Computed values

| Crystal | Theory | C-H distance in the transition state (breaking bond) [Å] | Magnitude of the transition state's imaginary frequency (rigid slab) [cm-1] | Net Bader charge on the adsorbate in the transition state [e] | Zero-point correction to the forward barrier [eV] |
|---|---|---|---|---|---|
| reaction PhMe* → cyclo[C(CH2)CHCHCHCHCH]* + H* on Mo(110) | rev-vdW-DF2 | 1.47 | 908 | -1.06 | -0.13 |
| CH2NH* → CHNH* + H* on the Si-terminated tetragonal WSi2(112) surface | rev-vdW-DF2 | 1.67 | 808 | -1.47 | -0.16 |